Calculated properties

Ru (P63/mmc), Sc on Ru's site at the prismatic ⟨a⟩ edge dislocation, Burgers vector 1/3⟨11-20⟩, line along [0001], glide plane (1-100), one defect per 8.5 Å of line by GGA-PBEsol -> distance from Sc to its nearest atom (in the bulk) 2.68 Å, Löwdin charge of Sc (in the bulk) 0.22 e
an extra Sc atom in amorphous Al2O3, charge +3, mean over cells' lowest sites by r²SCAN (remark: this method missed its lab check; a learned potential made the glass) -> distance from Sc to its nearest atom 1.99 Å
cubic Ir (#225), Sc_Ir at the 1/2⟨110⟩ edge dislocation, slip vector 1/2⟨110⟩ on (111), line sense along ⟨112⟩, one defect per 9.4 Å of dislocation length by GGA-PBEsol -> distance from Sc to its nearest atom (at the core) 2.65 Å, Löwdin charge of Sc (at the core) 0.23 e, distance of its best site from the core's centre 3.4 Å, excess Voronoi volume of its best site in the clean core 8.3 %
cubic W (#229), scandium replacing tungsten at the pure screw (1/2)⟨111⟩ dislocation, dislocation with b = 1/2⟨111⟩ lying along ⟨111⟩, defect–image distance 8.2 Å along the line by GGA-PBEsol -> distance from Sc to its nearest atom (in the bulk) 2.77 Å, Löwdin charge of Sc (in the bulk) 0.16 e